Simulation summary

S on O's site next to Ta on Hf's site in monoclinic HfO2 in P21/c (charge 0, spin 1/2, on the O site with 3 Hf at a mean 2.08 Å, about C1 symmetry, nucleus: Ta with 6 O at 2.08 to 2.21 Å and 1 S at 2.32 Å, part of the defect and with the most spin) was studied in DD-PBE0 on HSE06 geometries (remark: transition-metal guests' couplings missed their lab check; the orbital term is left out, and may be large; the isotropic part lacks core polarization), where its axial ¹⁸¹Ta hyperfine coupling b (A∥ = a + 2b) equals -57.8 MHz.
Si$_{2}$Cl$_{6}$* → SiCl$_{2}$SiCl$_{3}$* + Cl* on Si-terminated C54-TiSi$_{2}$(111) with preadsorbed CH$_{3}$CH(CH$_{3}$)O at 3.7 nm⁻² (slab cell with a surface area of 1.36 nm²) was studied in harmonic transition-state theory on RPBE//rev-vdW-DF2 (remark: the surface itself rearranges; the barrier may be too low, as DFT didn't follow the whole path; may be too fast, as any rise to the separated fragments isn't counted; the reactant is unbound in this method, so this means little), where its log10 of the forward rate constant in s⁻¹ (200 °C) equals 1.2, its log10 of the forward rate constant in s⁻¹ (300 °C) equals 3.3 and its log10 of the forward rate constant in s⁻¹ (400 °C) equals 4.8.